Simulation summary

GGA-PBE gives ZrSiGeO₆ [#3] (remark: doubtful: the cell and its end members may not have kept one structure) an E_mix (ref. ZrSi₂O₆ and ZrGe₂O₆, both C222) of 4.624 meV per atom.